First-principles data

double perovskite Ba$_2$NiMoO$_6$ (space group Fm$\bar{3}$m), element: O, face: (1 0 0) | r2SCAN+U | formation energy of a surface O vacancy: 3.63 eV
Ag1 Ca16 O32 Si7 (space group Cm) | r2SCAN | bulk elastic modulus: 95 GPa
Bi16 Lu15 O48 Ta1 (space group R3) | r2SCAN | formation energy: -2.48 eV per atom
Ag16Hg8MoSi7O32 (space group P2) | HSE06 | calculated E$_{gap}$: 0.00 eV
Bi1 Cu1 Se2(001) surface (space group Pnma) | r2SCAN+rVV10 | E$_{surf}$: 0.33 J/m2
Mn2 Si2 Th1(001) surface (space group I4/mmm) | r2SCAN | E$_{surf}$: 1.80 J/m2
ThCr2Si2-type LaPd$_2$As$_2$(103) surface | RPBE | H adsorption energy (RPBE): 0.27 eV | O adsorption energy (RPBE): -0.38 eV | difference in energy of adsorption (H minus O) at the GGA-RPBE level: 0.66 eV
Ga2 Ni1 Se4 (space group P$\bar{3}$m1) | r2SCAN+rVV10 | formation energy: -0.61 eV per atom
Ag1 Mn4 Ti5(001) surface (space group P4/mmm) | r2SCAN | E$_{surf}$: 1.25 J/m2
AuCu3-type MgPd$_3$(221) surface | r2SCAN | E$_{surf}$: 1.53 J/m2
Co1 Pt8 (space group I4/mmm) | r2SCAN | magnetization M: 0.51 μB/atom
NiAs-type VP, without spin polarization | r2SCAN+rVV10 | density: 5.16 g/cm3 | cohesive energy of the solid: 5.15 eV per atom | total density of states (TDOS) at E$_F$: 0.595 per eV per atom [measured: VP (P63/mmc): density = 5 g/cm³ (specific gravity)]
ordered Mg$_{0.2}$Zn$_{0.8}$O(11$\bar{2}$0) surface (space group P3m1) | PET-MAD, on structures that it relaxed and DFT didn't (remark: on (11−20), with the saddle 0.70 eV below the gas) | energy barrier for dissociating gaseous NH$_3$ on the surface from a machine learning force field (MLFF), with structures optimised by the same model: 0.00 eV
O7 Sn1 Zr3 (space group P2$_1$), gap: HSE06 | the Bethe-Salpeter equation (on r2SCAN's bands) | E$_b$^BSE (lowest singlet exciton): 0.718 eV | energy of the first non-dark singlet exciton relative to the lowest singlet: 204 meV | singlet–triplet exchange splitting of the lowest exciton: 406.7 meV
Fe5 Ir7 (space group Cmmm) | r2SCAN | mean atomic volume: 13.4 Å^3/atom
Al1 O8 Rb1 Ti3 (space group Cm) | r2SCAN | bulk elastic modulus: 154 GPa
ScTe2 (space group Immm) | r2SCAN+rVV10 | mean atomic volume: 27.1 Å^3/atom
MnOs (space group Pmma) | r2SCAN | maximum magnetic moment on an individual atom: 3.20 μB | saturation magnetization: 0.00 T | magnitude of the spin polarization at the Fermi level: 0.00 % | energy of the lowest non-ferromagnetic order relative to the ferromagnetic state: -15 meV per magnetic atom
Ba1 Fe1 S5 Sm2(112) surface (space group I4/mcm) | r2SCAN | work function Φ: 4.61 eV
As1 Cr1 (space group P6$_3$/mmc) | r2SCAN | modulus of rigidity (G): 68 GPa
O14 Pb5 Zr5 (space group P1) | r2SCAN+U+rVV10 | density: 7.84 g/cm3 | energy relative to competing phases: 149 meV/atom
tetragonal BaO$_2$ | HSE06 | calculated minimum vertical gap between the valence and conduction bands: 3.84 eV | calculated band-gap energy (incl. SOC): 3.83 eV
Au1 Ca7 Mg4 O12(20$\bar{1}$) surface (space group Cm) | r2SCAN | E$_{surf}$: 0.66 J/m2
Bi3SbS6 (space group P21/m), (10-2) surface | r2SCAN+D4 | E$_{surf}$: 0.27 J/m2